Computed values

## In3Al2GaSe3Te3, sheet
PBEsol results
remark: doubtful: the cell and its end members may not have kept one structure
mixing energy relative to isostructural InGaSeTe and InAlSeTe sheets: -2.850 meV per atom